Calculated properties

CGeSi6 (space group #160), +1.6% uniaxial strain along [1-100]
functional: PBEsol
volume: 18.2 Å³ per atom

CaCl2I2Rb2 (space group #139), +2% biaxial strain in the (001) plane, other dimensions held
functional: r2SCAN
mean distance to the nearest neighbour: 3.114 Å
shortest distance from Ca to its first shell of neighbours: 2.743 Å
longest distance from Ca to its first shell of neighbours: 2.743 Å

CuTa2Zr2 (space group #139)
functional: TM
remark: doubtful: it includes the strain energy of another functional's geometry
formation energy: 0.00 eV per atom

Zn3ScAlS6 (space group R3m)
functional: PET-OMAD-S+D3(BJ) (machine-learned potential)
remark: without LO-TO splitting
highest zone-center phonon: 432 cm⁻¹